Calculated properties

HSE06 run on V3Al (Pm-3n), Re substituting for Al, 25% Re finished: density of states within about 0.4 eV of the Fermi level = 0.836 states/eV per atom
r2SCAN run on tetragonal CaLa2Zn (P4mm), neutral antisite La on the Ca sublattice, supercell size: 32 atoms finished: density of states within about 0.4 eV of the Fermi level = 1.126 states/eV per atom